Computed values

Q: What does r2SCAN+rVV10 give for the reaction Zn-O + NH3 → Zn-NH2 + H-O of one molecule with one Zn-O bond in amorphous ZnSnO3 network (at the TS, attacked Zn[4O] on a representative 1.91 Å bond, leaving O[2Zn, 1Sn] at 103° and 117° to the bond) (remark: a learned potential made the glass; other bonds change too)?
A: The q_Bader(attacked Zn) is 1.27 e, the Bader charge on the leaving O atom is -1.27 e, the Bader charge on the N atom of the molecule is -1.40 e and the QTAIM charge of the transferred H atom is 0.57 e.